r2SCAN gives YZrMn4Ge4 (No. 123) a germanium 4s occupation number per atom of 1.4, an occupied Ge 4s band centre relative to EF of -9.47 eV, a germanium 4p occupation number per atom of 3.3 and an occupied Ge 4p band centre relative to EF of -3.50 eV.

r²SCAN+SOC predicts that CaAgAlF6 (No. 163) has a r2SCAN-calculated gap including spin-orbit effects of 3.54 eV.

r²SCAN+rVV10 shifted to the HSE06 gap gives ordered KI0.5Br0.5 (No. 166) a long-wavelength refractive index of 1.68, an ε_inf of 2.81, a n(589 nm) of 1.71, a Δn(λ → ∞) of 0.003, a Δn(589 nm) of 0.003 and an Abbe number of 31.

r2SCAN predicts that Zr6CO (No. 155) has a real permittivity ε′ at 633 nm of 1.4 and an ε″(633 nm) of 20.

r2SCAN gives NaGa3O2F6 (P-3m1) an energy offset between the first and second valence bands of 0.15 eV.

r2SCAN predicts that Ba5YO6 (No. 12) has a 400–700 nm absorption cross section per volume of a sphere in water in the small-particle limit of 1.4 μm²/μm³ and a 700–1350 nm absorption cross section per volume of a sphere in water in the small-particle limit of 26 μm²/μm³.

r2SCAN gives Nb6Zn7 (No. 166) an ε″ (interband, 3 eV) of 16 and an ε″ (interband, 5 eV) of 8.7.

HSE06 gives Sr2ZnTe2F2 (No. 115) a theoretical band gap Eg of 2.68 eV.

r2SCAN predicts that KLiPa2S5 (No. 140) has an enthalpy of formation of -1.84 eV atom⁻¹.

r2SCAN predicts that Ta2CrPt9 (No. 123) has a Fermi-level DOS projected onto Ta 5d orbitals (per eV per Ta atom) of 0.15, a Fermi-level DOS projected onto Cr 3d orbitals (per eV per Cr atom) of 0.71 and a Fermi-level DOS projected onto Pt 5d orbitals (per eV per Pt atom) of 0.19.

r²SCAN+rVV10 gives SrGeF4 (No. 129) a ⟨V_Bader⟩(Sr) of 16.0 Å3, a ⟨V_Bader⟩(Ge) of 16.8 Å3 and a ⟨V_Bader⟩(F) of 12.9 Å3.

r2SCAN gives Sc4Pd3Ga (R-3m) a ħω_p of 4.44 eV, an RMS Fermi velocity of 5.33 ×10⁵ m/s, a ρ·λ of 13.8 ×10⁻¹⁶ Ω m², a lowest free-carrier plasma energy of 3.98 eV, a maximum plasma energy ħω_p of 4.66 eV and a ρ × λ (best axis) of 12.7 ×10⁻¹⁶ Ω m².

HSE06 predicts that TlAs3O8 (No. 147) has a theoretical band gap Eg of 3.56 eV.

r2SCAN gives Zr2CoRh (P21/m) a single-crystal elastic constant C11 of 206 GPa, a single-crystal elastic constant C12 of 131 GPa, a single-crystal elastic constant C13 of 119 GPa, a single-crystal elastic constant C22 of 216 GPa, a single-crystal elastic constant C23 of 112 GPa and a single-crystal elastic constant C33 of 172 GPa.

r2SCAN gives LaNi5P3 (Cmcm) a ħω_p of 2.47 eV, an RMS Fermi velocity of 2.18 ×10⁵ m/s, a ρ·λ of 19.4 ×10⁻¹⁶ Ω m², a lowest free-carrier plasma energy of 2.08 eV, a maximum plasma energy ħω_p of 2.92 eV and a ρ × λ (best axis) of 14.8 ×10⁻¹⁶ Ω m².

r²SCAN+U+rVV10 gives K3Ag2FeCl9 (No. 12) a net magnetization of 0.12 T and a P(EF) of 95 %.

r2SCAN predicts that CuV4S8 (No. 216) has a total magnetic moment per atom of 0.40 Bohr magnetons per atom.

r²SCAN+rVV10 predicts that Cs3Ce2YS6 (No. 12) has an average electron effective mass of 0.63 m0.

r²SCAN+U predicts that CaV2(PO4)3 (C2) has a Vzz(Ca) of -5.28 ×10²¹ V/m², an electric field gradient asymmetry η at the calcium nucleus of 0.08, an unsigned quadrupole coupling constant (QCC) of Ca of 5.21 MHz and a frequency of the uppermost Ca NQR line of 1.11 MHz.

r2SCAN predicts that Ba3AgBiO6 (No. 167) has a closest Bi–O contact distance of 2.13 Å, a closest Ag–O contact distance of 2.55 Å and a closest Ba–O contact distance of 2.66 Å.

r2SCAN predicts that Ti6C3ON2 (No. 12) has a volume of 9.8 Å^3/atom.

HSE06 predicts that Na6InBr8 (No. 225) has a theoretical band gap Eg of 0.62 eV.

r²SCAN+rVV10 gives Sc4Bi2SbAs (No. 10) a single-crystal elastic constant C46 of 18.2 GPa.

r2SCAN gives YScCu2 (Amm2) an yttrium 4d occupation number per atom of 2.3, an occupied Y 4d band centre relative to EF of -2.00 eV, a scandium 3d occupation number per atom of 1.8, an occupied Sc 3d band centre relative to EF of -1.64 eV, a copper 3d occupation number per atom of 9.7 and an occupied Cu 3d band centre relative to EF of -3.48 eV.